When an O atom (bonded to 2 Ga at 1.79 to 1.82 Å) in Ga2O3 in the amorphous state (defect-free, quenched sample 6) is calculated with r²SCAN (remark: such values missed their lab check; a learned potential made the glass; the sign means little, as η is near 1), the C_Q(¹⁷O) is -4.63 MHz and the electric field gradient asymmetry parameter is 0.98.
We ran r²SCAN on a Ga atom (bonded to 5 O; 3.63 Å from the defect) at interstitial H (charge -1; as H on metal; nearest metals Zn at 1.6 Å, Zn at 2.0 Å, Zn at 3.2 Å, Ga at 3.2 Å and Zn at 3.5 Å) in amorphous GaZnO_x (Ga/Zn = 1/1) (remark: not checked against measurements; a learned potential made the glass; usually not the lowest form at this charge; without the cell's charged background, about 0.2 eV higher per unit of positive charge; with the core hole its sign may differ) and found that its Ga 1s binding energy shift in the initial-state approximation, relative to the Ga mean in the pristine film is 0.14 eV and its Ga 1s BE shift (initial state only, same atom, defective minus pristine) is 0.08 eV.
When an In atom (bonded to 5 O; to 6 O without the defect; 3.81 Å from the defect) at an O vacancy holding one H (charge +1; as H on metal; the missing O was bonded to 2 In and 2 Zn; nearest metals Zn at 1.8 Å, Zn at 2.0 Å, In at 2.1 Å, In at 3.0 Å and In at 3.7 Å) in amorphous InZnO_x (In/Zn = 2/1) is calculated with r²SCAN (remark: not checked against measurements; a learned potential made the glass; includes a lasting rearrangement of the glass; without the cell's charged background, about 0.2 eV higher per unit of positive charge; with the core hole its sign may differ), the In 1s binding energy shift in the initial-state approximation, relative to the In mean in the pristine film is -0.07 eV and the In 1s BE shift (initial state only, same atom, defective minus pristine) is 0.21 eV.
When the etch step (*N)2(*NH)Si(NH2) + HF(g) → (*N)2SiF(NH2)···*NH2 (HF adding across the Si-N back bond (to *NH), with a neighbouring group of the surface as the proton's relay) on amorphous Si3N4 with 4.3 NH2 and 4.3 NH per nm² (at the Si that starts bonded to N at 1.71, N at 1.71, N at 1.81 and N at 1.85 Å, 1.16 nm² cell) is calculated with r2SCAN+rVV10 (remark: a proton is already shared or passed in the adsorbed state; one patch of a glass that a learned potential made; one site of one small amorphous model; the surface is metastable, as it has a lower form), the change in zero-point energy upon adsorption, before reaction is 0.12 eV.